Calculated properties

Q: What does r2SCAN+rVV10 give for the band of the bend of OH bonded to Si (mixed with the Si-O stretch of OH bonded to Si; 2 modes per cell) at the reacting site after the step O-H* + Si(nPr)Cl3 → O-SiCl3* + C3H8 on hydroxylated (101) face of α-cristobalite SiO2 with 4.9 OH nm⁻² present as single silanols (1.6 nm² cell) (remark: such values missed their lab check in r2SCAN+rVV10; the product may have lower forms)?
A: The harmonic wavenumber of the band's lowest mode is 860 cm-1, the harmonic wavenumber of the band's highest mode is 872 cm-1, the harmonic wavenumber (as seen by a field normal to the surface) is 872 cm-1 and the harmonic wavenumber (as seen by a field parallel to the surface) is 866 cm-1.

Task: estimate the r2SCAN-D4/SMD//B3LYP-D4 result for the aqueous cleavage of the Si-O bond of Si(CH3)2-O in the ring Si(CH3)2O(SiH2O) (a cluster model of a low-k organosilicate) by water (3 further explicit waters, in pure water, associative path) (remark: this method missed its lab check).
Answer: Gibbs energy barrier at 25 °C (largest rise from the reactants or any minimum reached first) 45.9 kJ/mol and log10 of the Eyring rate per bond in s⁻¹ (25 °C, in pure water) 4.7

Task: estimate the r2SCAN+rVV10 result for the removal of one surface atom as SiF2(g) on Si(111) slab with F surface coverage of 7.8 atoms per square nanometre, built from the bare (2×2) surface with adatoms and rest atoms (1.53 nm² cell) (remark: not checked against measurements; a rebuilt layer, which a real surface needn't reach; an upper bound).
Answer: removal energy (at the easiest site found, with any ligands taken from the surface) 2.38 eV

Q: What does r2SCAN ΔSCF give for a Ga atom (with a share of the trapped electrons; neighbours O at 1.91, 1.93 and 1.97 Å; nearest metal Zn at 2.42 Å; 3.77 Å from the defect) at interstitial H (charge -1; as a hydroxyl; nearest metals Zn at 2.5 Å, In at 2.6 Å, In at 2.7 Å, In at 2.7 Å and In at 2.7 Å) in amorphous InGaZnO4 (cooled at 3 K/ps) (remark: not checked against measurements; a learned potential made the glass; metals trap two of the electrons, and in HSE06 such forms are almost never as stable as charge +1; includes a lasting rearrangement of the glass; without the cell's charged background, about 0.2 eV higher per unit of positive charge)?
A: The core-level Ga 2p binding-energy shift (relative to its element's mean in the defect-free film) is -0.58 eV.

Task: estimate the DFT (r2SCAN) result for the complex formed by the O vacancy and a N-for-O substitution (V_O–N_O) in beta-Ga2O3 (on the O site with 3 Ga neighbours at a mean 1.91 Å and the O site with 4 Ga neighbours at a mean 2.01 Å, net spin 1 μB at charge 0 and 0 μB at charge -1, in a metastable form at charge -1) (remark: one charge is never the lowest (negative U)).
Answer: mass-weighted displacement ΔQ between the charge states (0/-1) 3.48 amu^½ Å and largest displacement of an atom between the charge states (0/-1) 0.32 Å

Task: estimate the optB88-vdW//rev-vdW-DF2 result for SiH3N(C(CH3)(NCH(CH3)2))(CH(CH3)2) adsorbed on Ni/Si-terminated NiSi(010) (axes b < a < c) (remark: the same calculation in rev-vdW-DF2 missed its lab check; a lower, chelated state may have been missed).
Answer: adsorption energy (negative if bound) -2.22 eV and formation energy (against CH4(g), NH3(g), SiH4(g) and H2(g)) 4.14 eV

Task: estimate the rev-vdW-DF2 result for the reaction Al(iPr-amd)I* → Al(iPr-amd)* + I* on Al-terminated NiAl(100) (iPr-amd: N,N'-diisopropylacetamidinate) (remark: this method missed its lab check; the barrier may be far too high, as the top wasn't joined to the reactant; no saddle, as the path falls straight to the products).
Answer: energy of the proposed path's top above the adsorbed reactant 0.34 eV

Q: What does r2SCAN+rVV10 give for a 5-atom rhenium nucleus on the surface of monolayer MoSe2 (lowest flat-lying form)?
A: The shortest Re-Re distance within the cluster is 2.22 Å, the shortest distance to a surface Se atom is 2.40 Å, the net Bader charge on the cluster is 0.76 e, the net Hirshfeld spin moment on the cluster is 1.3 μB and the adhesion energy against the free cluster frozen in this shape (positive if bound) is 4.34 eV.

Task: estimate the G0W0@ωB97X-D3(BJ)//ωB97X-D3(BJ) result for gaseous GaEtCl2 (name: dichloro(ethyl)gallium) (remark: not checked against measurements).
Answer: binding energy of occupied level 2 (counted from the highest, with levels of like energy grouped) 11.5 eV, binding energy of occupied level 3 (counted from the highest, with levels of like energy grouped) 11.7 eV, binding energy of occupied level 4 (counted from the highest, with levels of like energy grouped) 12.3 eV, binding energy of occupied level 5 (counted from the highest, with levels of like energy grouped) 12.8 eV, binding energy of occupied level 6 (counted from the highest, with levels of like energy grouped) 13.3 eV and binding energy of occupied level 7 (counted from the highest, with levels of like energy grouped) 13.8 eV

Task: estimate the DFT (r2SCAN) result for cubic BN (F-43m) containing 1.3×10²¹ cm⁻³ substitutional C on N sites (1.56% site fraction) (periodic array of neutral dopants, at the undoped r2SCAN lattice, site symmetry 3m, no spin-orbit coupling) (remark: not checked against measurements; another form is close in energy, and other methods may prefer it).
Answer: share of the conduction band edge on C 0.5 % and spin splitting of the conduction band edge (minority minus majority) 0.009 eV

Q: What does harmonic transition-state theory on RPBE//rev-vdW-DF2 give for the reaction Rh(EtCp)(cod)* → Rh(cod)* + (EtCp)* on Rh(111) precovered with 1.3 (EtCp) per nm² (1.57 nm² cell, cod: 1,5-cyclooctadiene) (remark: the path may rise further; any barrier to entering the layer is left out; only an estimate, as no saddle converged; may be too fast, as any rise to the separated fragments isn't counted)?
A: The log10 of the reaction probability per collision from the gas (300 °C, if the layer doesn't block it) is -22.3.

Q: What does RPBE on r2SCAN geometries give for a Hf-for-Pd substitution (Hf_Pd) in Pd2Si (P-62m, #189) (the lowest of the inequivalent sites) (remark: not checked against measurements; the whole cell distorts, so it may depend on the cell's size)?
A: The solution energy (against bulk Hf and bulk Pd) is -0.17 eV.